DFT results

Crystal & Symmetry & Method & CIELAB lightness L* & CIELAB red-green coordinate a* & b* coordinate in CIELAB colour space & Colour coordinate C* (CIELAB) \\
\hline
orthorhombic Zr-Ni-Rh compound Zr$_{2}$NiRh$_{5}$ & Pbam, No. 55 & DFT-r2SCAN & 76 & -1 & -8 & 8 \\
Ba12Ga3O4 & Im-3 & r²SCAN+rVV10 & 69 & 1 & -2 & 2 \\
tetragonal La-Ni-Cu-Ga compound La$_{2}$Ni$_{4}$CuGa$_{3}$ & P$\bar{4}$m2, No. 115 & DFT-r2SCAN & 82 & -2 & 9 & 9 \\
La2Pd2GeP & P-6m2 & DFT-r2SCAN & 69 & 6 & 2 & 6 \\
trigonal calcium magnesium platinum silicide CaMgPt$_{2}$Si$_{2}$ & P$\bar{3}$m1, No. 164 & DFT-r2SCAN & 84 & -3 & 24 & 24 \\
Mg3Co4Si4 & I-43m & DFT-r2SCAN & 72 & -5 & -1 & 5 \\
Y2HfRh3 & P-3m1 & DFT-r2SCAN & 71 & 4 & 10 & 11 \\
tetragonal Ta-Nb-Mo compound TaNbMo$_{6}$ & P4/mmm, No. 123 & DFT-r2SCAN & 81 & 1 & -2 & 2 \\
monoclinic iridium indium boride Ir$_{6}$InB$_{5}$ & C2/m, No. 12 & DFT-r2SCAN & 76 & 0.00 & 3 & 3 \\
monoclinic Zr-Ni-Al compound Zr$_{4}$Ni$_{2}$Al$_{5}$ & P2/m, No. 10 & DFT-r2SCAN & 79 & 0.00 & 0.00 & 0.00 \\
monoclinic La-Zn-Al compound La$_{3}$Zn$_{3}$Al & C2/m, No. 12 & DFT-r2SCAN & 83 & -2 & 1 & 2 \\
orthorhombic vanadium molybdenum phosphide VMoP$_{2}$ & Imm2, No. 44 & DFT-r2SCAN & 77 & -2 & 8 & 9 \\
tetragonal NiGe$_{3}$P$_{4}$ & I$\bar{4}$2m, No. 121 & DFT-r2SCAN & 75 & -2 & 0.00 & 3 \\
tetragonal Sc-Zr compound ScZr$_{8}$ & I4/mmm, No. 139 & DFT-r2SCAN & 78 & 3 & 2 & 4 \\
Pd15Ga4Bi & P4/mmm & DFT-r2SCAN & 84 & 0.00 & -1 & 1 \\
trigonal thulium hydride TmH$_{3}$ & P$\bar{3}$c1, No. 165 & DFT-r2SCAN & 58 & 0.00 & -4 & 4 \\
cubic vanadium chromium iridium silicide VCrIrSi & F$\bar{4}$3m, No. 216 & DFT-r2SCAN & 83 & 1 & 1 & 1 \\
ZrGe3 & Cmcm & DFT-r2SCAN & 82 & -1 & 1 & 2 \\
tetragonal Ba-Au-Al compound BaAu$_{3}$Al$_{4}$ & P4/mmm, No. 123 & DFT-r2SCAN & 77 & 12 & 7 & 14 \\
PdPt3Sb2 & C2/m & DFT-r2SCAN & 79 & 2 & 5 & 5 \\
Sc2NiB6 & Pbam & DFT-r2SCAN & 72 & -1 & 1 & 2 \\
trigonal Y-Sc-Ag-Sn compound YScAg$_{2}$Sn$_{2}$ & P3m1, No. 156 & DFT-r2SCAN & 78 & 3 & 4 & 5 \\
orthorhombic Sc-Pt-Ag compound Sc$_{6}$Pt$_{5}$Ag & Immm, No. 71 & DFT-r2SCAN & 74 & 4 & 31 & 31 \\
monoclinic Mg-Zr-Zn compound MgZrZn$_{11}$ & C2/m, No. 12 & DFT-r2SCAN & 83 & -1 & -3 & 3 \\
tetragonal Y-Mg-Pt compound YMgPt$_{2}$ & P4/mmm, No. 123 & DFT-r2SCAN & 87 & 0.00 & 17 & 17 \\
Sc3Au4Ga2 & C2/m & DFT-r2SCAN & 75 & 0.00 & 3 & 3 \\
cubic Nb-Mn-Rh compound NbMn$_{4}$Rh & F$\bar{4}$3m, No. 216 & DFT-r2SCAN & 81 & 2 & 2 & 3 \\
tetragonal Zr-Ru-Al compound ZrRu$_{4}$Al$_{3}$ & P4/mmm, No. 123 & DFT-r2SCAN & 66 & 2 & -10 & 10 \\
orthorhombic tantalum manganese boride Ta$_{2}$MnB$_{2}$ & Immm, No. 71 & DFT-r2SCAN & 77 & 2 & 7 & 7 \\
orthorhombic strontium zirconium telluride SrZrTe$_{4}$ & Cmcm, No. 63 & r²SCAN+rVV10 & 70 & -7 & 2 & 7 \\
SrRhPdSnSb & P4/nmm & DFT-r2SCAN & 78 & -1 & 18 & 18 \\
MgPt2Zn5 & Immm & DFT-r2SCAN & 84 & 0.00 & 8 & 8 \\